Calculated properties

| Formula | Symmetry | Functional | Result |
|---|---|---|---|
| Al1 Ir1 Pd1 Ti1 | I-4m2 | r2SCAN | distance between the nearest iridium and aluminum atoms 2.69 angstrom; distance between the nearest titanium and iridium atoms 2.69 angstrom; distance between the nearest titanium and palladium atoms 2.69 angstrom |
| KC6HO4Cl2·2H2O | P21/c | r2SCAN+rVV10 | distance between the nearest hydrogen and oxygen atoms 0.97 angstrom; distance between the nearest carbon and oxygen atoms 1.23 angstrom; nearest-neighbour C–C distance 1.37 angstrom; distance between the nearest carbon and chlorine atoms 1.72 angstrom; distance between the nearest potassium and oxygen atoms 2.67 angstrom |
| Ba1 Br8 Th1 Tl2 | Pmmm | r2SCAN+rVV10 | distance between the nearest thorium and bromine atoms 2.93 angstrom; distance between the nearest thallium and bromine atoms 3.22 angstrom; distance between the nearest barium and bromine atoms 3.25 angstrom |
| Mn1 O5 Se2 | Pbcn | r2SCAN+U | distance between the nearest selenium and oxygen atoms 1.66 angstrom; distance between the nearest manganese and oxygen atoms 2.18 angstrom |
| Cu3 Ga8 V2 | I-43d | r2SCAN | distance between the nearest copper and gallium atoms 2.53 angstrom; distance between the nearest vanadium and gallium atoms 2.53 angstrom |
| FrGd2F7 | Cmmm | r2SCAN | distance between the nearest gadolinium and fluorine atoms 2.25 angstrom; distance between the nearest francium and fluorine atoms 3.16 angstrom |
| C18H8CuF4N2O4 | P-1 | r2SCAN+rVV10 | distance between the nearest hydrogen and carbon atoms 1.08 angstrom; distance between the nearest carbon and oxygen atoms 1.23 angstrom; distance between the nearest nitrogen and carbon atoms 1.33 angstrom; distance between the nearest carbon and fluorine atoms 1.34 angstrom; nearest-neighbour C–C distance 1.38 angstrom; distance between the nearest copper and oxygen atoms 1.93 angstrom |
| K2 Pb1 Te4 Th1 | P2/m | r2SCAN+rVV10 | distance between the nearest thorium and tellurium atoms 3.11 angstrom; distance between the nearest lead and tellurium atoms 3.25 angstrom; distance between the nearest potassium and tellurium atoms 3.45 angstrom |
| HfZr3Sb2 | P-4m2 | r2SCAN | distance between the nearest hafnium and zirconium atoms 2.89 angstrom; distance between the nearest zirconium and antimony atoms 2.94 angstrom |
| Ba1 C8 | Fddd | r2SCAN | nearest-neighbour C–C distance 1.43 angstrom; distance between the nearest barium and carbon atoms 2.96 angstrom |
| B2 K2 O7 U1 | C2/c | r2SCAN | distance between the nearest boron and oxygen atoms 1.35 angstrom; distance between the nearest uranium and oxygen atoms 1.84 angstrom; distance between the nearest potassium and oxygen atoms 2.72 angstrom |
| Ca1 Pt2 Sc1 Ti1 | I-4m2 | r2SCAN | distance between the nearest scandium and platinum atoms 2.62 angstrom; distance between the nearest titanium and platinum atoms 2.62 angstrom; distance between the nearest calcium and platinum atoms 3.38 angstrom |
| F24 Fe3 Pb8 | P-1 | r2SCAN+U | distance between the nearest iron and fluorine atoms 1.93 angstrom; distance between the nearest lead and fluorine atoms 2.33 angstrom |
| Mg9V10O24 | P-1 | r2SCAN+U | distance between the nearest magnesium and oxygen atoms 1.83 angstrom; distance between the nearest vanadium and oxygen atoms 1.96 angstrom |
| O1 P1 S3 Tl3 | P63 | r2SCAN+rVV10 | distance between the nearest phosphorus and oxygen atoms 1.54 angstrom; distance between the nearest phosphorus and sulfur atoms 2.05 angstrom; distance between the nearest thallium and oxygen atoms 2.73 angstrom |
| CoAsO4 | C2/m | r2SCAN+U+rVV10 | distance between the nearest arsenic and oxygen atoms 1.80 angstrom; distance between the nearest cobalt and oxygen atoms 1.90 angstrom |
| Hf1 Nb1 Sc1 | P4/nmm | r2SCAN | nearest-neighbour Nb–Nb distance 2.81 angstrom; distance between the nearest hafnium and niobium atoms 2.96 angstrom; distance between the nearest scandium and hafnium atoms 3.20 angstrom |
| Zr2(PO4)2(SeO4) | Cc | r2SCAN | distance between the nearest phosphorus and oxygen atoms 1.52 angstrom; distance between the nearest selenium and oxygen atoms 1.62 angstrom; distance between the nearest zirconium and oxygen atoms 1.98 angstrom |
| Br8 Co1 K1 Mn2 | P2/m | r2SCAN+U+rVV10 | distance between the nearest manganese and bromine atoms 2.56 angstrom; distance between the nearest cobalt and bromine atoms 2.61 angstrom; distance between the nearest potassium and bromine atoms 3.04 angstrom |
| C2 Mn1 Sc2 | C2/m | r2SCAN | distance between the nearest manganese and carbon atoms 1.91 angstrom; distance between the nearest scandium and carbon atoms 2.22 angstrom |
| Br4 F2 Rb2 Th1 | C2/m | r2SCAN+rVV10 | distance between the nearest thorium and fluorine atoms 2.14 angstrom; distance between the nearest rubidium and fluorine atoms 2.86 angstrom; distance between the nearest thorium and bromine atoms 2.89 angstrom |
| B4 Co11 Lu3 | P6/mmm | r2SCAN | distance between the nearest cobalt and boron atoms 2.03 angstrom; nearest-neighbour Co–Co distance 2.40 angstrom; distance between the nearest lutetium and cobalt atoms 2.85 angstrom |
| YZr5P6 | C2/m | r2SCAN | distance between the nearest zirconium and phosphorus atoms 2.63 angstrom; distance between the nearest yttrium and phosphorus atoms 2.72 angstrom |
| Au5 Ba1 | R32 | r2SCAN | nearest-neighbour Au–Au distance 2.78 angstrom; distance between the nearest barium and gold atoms 3.14 angstrom |
| tellurium dioxide (TeO2) | Pnma | r2SCAN+rVV10 | distance between the nearest tellurium and oxygen atoms 1.84 angstrom |
| ordered Hf0.5Ti1.5C | P-3m1 | r2SCAN | distance between the nearest titanium and carbon atoms 2.13 angstrom; distance between the nearest hafnium and carbon atoms 2.23 angstrom |
| Ca4 Ir1 Sr1 | Immm | r2SCAN | nearest-neighbour Ir–Ir distance 2.75 angstrom; distance between the nearest calcium and iridium atoms 2.87 angstrom; distance between the nearest strontium and calcium atoms 4.04 angstrom |
| Ir6 Mn1 Ru5 | Cmmm | r2SCAN | nearest-neighbour Ru–Ru distance 2.62 angstrom; distance between the nearest ruthenium and iridium atoms 2.66 angstrom; distance between the nearest manganese and iridium atoms 2.70 angstrom |
| Cu2 Si2 Sr1 | I4/mmm | r2SCAN | distance between the nearest copper and silicon atoms 2.43 angstrom; distance between the nearest strontium and silicon atoms 3.20 angstrom |
| PaPu4O10 | I4/m | r2SCAN+U | distance between the nearest protactinium and oxygen atoms 2.30 angstrom; distance between the nearest plutonium and oxygen atoms 2.34 angstrom |
| Al3 Co2 Y1 | P6/mmm | r2SCAN | distance between the nearest cobalt and aluminum atoms 2.46 angstrom; distance between the nearest yttrium and cobalt atoms 2.82 angstrom |
| PrSeF | P4/nmm | r2SCAN | distance between the nearest praseodymium and fluorine atoms 2.57 angstrom; distance between the nearest praseodymium and selenium atoms 3.05 angstrom |